reaction MoOCl3* + B* → MoOCl2* + BCl* on the Mo(110) surface by harmonic transition-state theory on r2SCAN+rVV10//rev-vdW-DF2 (remark: the same calculation in rev-vdW-DF2 missed its lab check on barriers; only an estimate, as no saddle converged) -> log10 k_fwd (s⁻¹ per site, unit coverages) at 200 °C -0.3, log10 k_fwd (s⁻¹ per site, unit coverages) at 300 °C 2.1, log10 k_fwd (s⁻¹ per site, unit coverages) at 400 °C 3.8, log10 of the reverse reaction rate per site in s⁻¹ at unit coverages and 300 °C 6.1